Computed values

LAK run on trigonal HfMoCN (space group P3m1), -1% (0001) biaxial strain finished: DOS within ~0.2 eV of E_F = 0.356 states/eV per atom, mean carrier speed at the Fermi energy = 3.613 10⁵ m/s
PBEsol run on orthorhombic MnNi2Zn (space group Pmmm), [010]–[100] shear strain: +3% finished: DOS within ~0.2 eV of E_F = 0.418 states/eV per atom, mean carrier speed at the Fermi energy = 4.699 10⁵ m/s, spin polarisation in the vicinity of the Fermi level = 6.34 %, maximum spin magnetic moment on a single atom = 3.556 μB, energy relative to the unstrained structure = 4.287 meV atom⁻¹, tangential stress = 3.930 GPa
r²SCAN run on trigonal Ba2TiNbS6 (space group P-3m1), -2.4% [1-100] uniaxial strain (remark: doubtful) finished: DOS within ~0.2 eV of E_F = 0.101 states/eV per atom
PBE run on Cs2PtAuF6 (space group Fm-3m) finished: DOS within ~0.2 eV of E_F = 0.180 states/eV per atom
LAK run on Ni2CuSn (space group Amm2) finished: DOS within ~0.2 eV of E_F = 0.585 states/eV per atom
PBEsol run on orthorhombic W3GeV5 (space group Fmm2) finished: DOS within ~0.2 eV of E_F = 1.042 states/eV per atom
PBE run on WPI, 2D slab (remark: doubtful) finished: DOS within ~0.2 eV of E_F = 0.513 states/eV per atom
rev-vdW-DF2 run on SnPt2Se6 (space group P-3m1), +2% uniaxial strain along [0001] finished: DOS within ~0.2 eV of E_F = 0.156 states/eV per atom